First-principles data

| compound | symmetry | case | functional | volume [Å³ per atom] |
|---|---|---|---|---|
| Mg2Zn2S3Se | Amm2 | -1% biaxial strain in the (100) plane | optB88-vdW | 22.6 |
| AgIn2Sn2 | Fmm2 | at 2 GPa | DFT-PBEsol | 23.2 |